Calculated properties

- AlNaRbCsH6 in F-43m, +0.5% biaxial strain in the (001) plane: PET-MAD-S 1.6 (machine-learned potential) strain energy Es 0.103 meV per atom, average of the two in-plane principal stresses (tension taken as positive) 0.210 GPa
- Rh5Ti in Cmmm, at 15 GPa: vdW-DF3-opt2 volume 13.2 Å^3/atom
- AlNaPH in P63mc, at 10 GPa: r2SCAN meta-GGA unit cell dimension a 3.738 Å, c 9.605 Å, mass per unit volume 2.341 g/cm^3, ⟨dNN⟩ 1.943 Å, shortest P–neighbor distance in the first coordination shell 2.294 Å, distance from phosphorus to the furthest atom in its first coordination sphere 2.294 Å
- TaW3 in R-3m: PET-OMat-S (machine-learned potential) formation energy from the elements -0.08 eV/atom